When C on B's site next to a vacancy of B in BN (space group F-43m) (charge +1, spin 3/2, about Cs symmetry) is calculated with DFT-HSE06, the net spin on all the B atoms is -0.04 electrons, the net spin on all the C atoms is -0.01 electrons and the net spin on all the N atoms is 3.05 electrons.